Simulation summary

Q: What does DFT-LDA give for cobalt phosphoselenide(100) (P2_1/c) (film thickness 16.6 Å) (remark: doubtful: it includes the strain energy of another functional's geometry)?
A: The surface energy γ is 0.81 J m⁻².

Task: estimate the DFT-LDA result for Mo3CoNi2Si3(010) (Imm2) (film thickness 6.1 Å) (remark: doubtful: it includes the strain energy of another functional's geometry).
Answer: surface energy γ 2.32 J m⁻²

Task: estimate the DFT (PBEsol) result for CsCaMnCl6(100) (C2) (film thickness 6.9 Å).
Answer: surface energy γ 0.13 J m⁻²

Task: estimate the DFT (PBEsol) result for Cu4As(110) (I4/m) (film thickness 8.2 Å).
Answer: surface energy γ 0.37 J m⁻²

Task: estimate the HISS+SOC result for Cs2SiH6(11-20) (P-3m1) (film thickness 5.7 Å) (remark: doubtful: it includes the strain energy of another functional's geometry).
Answer: surface energy γ 0.28 J m⁻²

Q: What does r²SCAN+rVV10 give for Sc5Co2(001) (C2/c) (film thickness 9.5 Å) (remark: doubtful: it includes the strain energy of another functional's geometry)?
A: The surface energy γ is 1.62 J m⁻².

Task: estimate the DFT (r2SCAN) result for ordered InP0.75Sb0.25(11-20) (R3m) (film thickness 8.5 Å).
Answer: surface energy γ 0.54 J m⁻²

Q: What does DFT (PBEsol) give for the (001) surface of La6CN2 (P-1) (8.3 Å film)?
A: The surface energy γ is 0.74 J m⁻².

Q: What does MACE-MPA-0 (machine-learned potential) give for the (001) surface of Sc2IrO6 (P42/mnm) (18.7 Å film)?
A: The surface energy γ is 1.36 J m⁻².

Q: What does hybrid DFT (HSE06) give for Zr5Se4(110) (I4/m) (film thickness 21.9 Å) (remark: doubtful: it includes the strain energy of another functional's geometry)?
A: The surface energy γ is 0.53 J m⁻².

Task: estimate the hybrid DFT (HSE06) result for HgZn2SSe2(010) (Cm) (film thickness 6.0 Å).
Answer: surface energy γ 0.32 J m⁻²

Q: What does TM give for Y2RhSn(010) (P2_1/m) (film thickness 3.9 Å) (remark: doubtful: it includes the strain energy of another functional's geometry)?
A: The surface energy γ is 1.37 J m⁻².

Task: estimate the HISS result for the (110) surface of In8Sn3 (C2/m) (4.3 Å film) (remark: doubtful: it includes the strain energy of another functional's geometry).
Answer: surface energy γ 0.45 J m⁻²

Task: estimate the SevenNet-l3i5 (machine-learned potential) result for Tl2RuCl2Br4(110) (C2/m) (film thickness 11.3 Å).
Answer: surface energy γ 0.03 J m⁻²

Task: estimate the WC result for the (010) surface of Cu2TeSe3 (Cc) (11.4 Å film) (remark: doubtful: it includes the strain energy of another functional's geometry).
Answer: surface energy γ 0.31 J m⁻²

Q: What does DFT (PBEsol) give for the (101) surface of Mn3B2 (P4/mbm) (5.1 Å film)?
A: The surface energy γ is 3.53 J m⁻².